Calculated properties

SnRhS (P2₁/c, #14), F incorporated on the S sublattice (FS), growth conditions giving the lowest defect formation energy; r²SCAN with HSE06 band edges (remark: further charges may be stable); formation energy ΔE_f with the Fermi level at the center of the bandgap: 1.60 eV